Computed values

Calculations on a Pb_Al center in monoclinic K3AlO3 (No. 12) (1 in 4) with DFT-LDA (remark: doubtful: it includes the strain energy of another functional's geometry) yield an energy of substitution of 6.23 eV.
Calculations on a Te_i^{×} center in trigonal ordered WSe0.5Te1.5 (No. 164) (48-atom cell, from the pure elements) with SevenNet-l3i5 (machine-learned potential) (remark: doubtful: it includes the strain energy of another functional's geometry) yield a defect formation enthalpy ΔHf of 2.08 eV.
Calculations on Au2AgZn (P4/mmm) with r2SCAN+D3(BJ) yield a computed Eg of 0.00 eV.
Calculations on a Vac_In^{×} center (site 3 of 3) in orthorhombic In5Al (No. 65) (36-atom cell, In-rich) with HSE (remark: doubtful: it includes the strain energy of another functional's geometry) yield a defect formation enthalpy ΔHf of 0.24 eV.
With HSE, we obtain for Bi substituting for Sc in rock-salt ScS (Fm-3m) (1 in 27) (remark: doubtful: the cell isn't fully relaxed) an energy of substitution of 4.17 eV.
With EAM (force field), we obtain for the orthorhombic AuCu3(110) surface (No. 47) (8.6 Å film) a specific surface energy of 1.33 J m-2.
With SG4, we obtain for orthorhombic LaInOSe2 (No. 39) a computed largest Eg near the Fermi energy of 1.028 eV and a computed HOMO-LUMO gap of 1.028 eV.
Calculations on an isolated sheet of monoclinic TlHCl2 (No. 11) (1 layer) with SCAN+rVV10 yield an IP of 7.16 eV.
With DFT-LDA, we obtain for the (100) surface of Pb2Sn2S3Te (P-1) (20.7 Å film) (remark: doubtful: the cells may differ in a second way, such as a distortion that only some of them made, so their differences needn't come from the stated change) an EA of 4.65 eV.
With r²SCAN, we obtain for the orthorhombic ordered Rb0.6Li0.4I(010) surface (No. 71) (9.1 Å film) an IP of 5.49 eV.
Calculations on a Pb_Ga center (2-fold site) in monoclinic ScNiGa4 (No. 11) (1 in 16) with GGA-PBEsol yield a density of states within about 0.4 eV of the Fermi energy of 0.324 states/eV per atom.
With HSE12, we obtain for a Bi_Sc^{×} center (next to 1 As, 2 Bi and 3 Sb) in monoclinic Sc4AsSb2Bi (No. 10) (32-atom cell) a density of states within about 0.4 eV of the Fermi energy of 0.102 states/eV per atom.